First-principles data

| crystal | symmetry | system | theory | remark | surface energy per unit area [J/m²] |
|---|---|---|---|---|---|
| SrPd2Si2 | I4/mmm | (100) surface, 10.7 Å film | r2SCAN+SOC | doubtful: it includes the strain energy of another functional's geometry | 1.08 |
| W5Ag | Cmmm | (010) surface, 13.9 Å film | r2SCAN meta-GGA | - | 4.38 |
| PtSbSe (001) | #198 | 9.5 Å film | DFT (PBEsol) | - | 0.54 |
| Mg5Zn4 (100) | #139 | 17.5 Å film | HSE06 hybrid DFT | doubtful: it includes the strain energy of another functional's geometry | 0.74 |
| NaCa3Bi2H | Immm | (010) surface, 9.4 Å film | PET-OMat-S (machine-learned potential) | - | 0.56 |
| Sr3CaS4 (110) | #123 | 5.9 Å film | r2SCAN+D3(BJ)-ATM | - | 0.54 |
| TiTaCo2 (110) | #123 | 4.0 Å film | HSE06 hybrid DFT | doubtful: it includes the strain energy of another functional's geometry | 2.46 |
| CdHg3S2Te2 (11-20) | #160 | 4.4 Å film | DFT (PBEsol) | - | 0.14 |